Calculated properties

Crystal; Symmetry; Functional; Conduction-band effective mass [m_0]
F4 O2 Tl2 U1; C2/m, No. 12; r2SCAN+rVV10; 42.00